Computed values

Within rev-vdW-DF2, interstitial fluorine just below the Al/Sc-terminated (111) surface of Al₃Sc (most favorable subsurface site in the 2.15–4.3 Å depth range for the most weakly adsorbed atom at a coverage of 10.3 F atoms per nm² (9 per supercell), the rest left on the surface) (remark: this method missed its lab check on pure metals; reference state: metastable, as a structure with a displaced host atom lies lower) is found to have an energy relative to adsorbed F of 2.15 eV.